Q: What does r2SCAN meta-GGA give for an In atom (bonded to 6 O; 3.58 Å from the defect) at an O vacancy holding one H (charge -1; as H on metal; the missing O was bonded to 1 In, 1 Ga and 1 Zn; nearest metals Zn at 1.6 Å, In at 2.0 Å, Ga at 2.5 Å, Zn at 3.1 Å and Zn at 3.5 Å) in amorphous InGaZnO4 (cooled at 270 K/ps) (remark: such values missed their lab check, which had only other elements; a learned potential made the glass; it may ionize in a larger cell; metals trap two of the electrons, and in HSE06 such forms are almost never as stable as charge +1; includes a lasting rearrangement of the glass)?
A: The ¹¹⁵In quadrupolar coupling constant C_Q is 314 MHz and the EFG asymmetry parameter η is 0.35.